Calculated properties

crystal & space group & case & functional & remark & ionisation energy [eV] \\
\hline
Sm2O3 & P-3m1 & (0001) surface & DFT-r2SCAN & 4f levels left out & 6.28 \\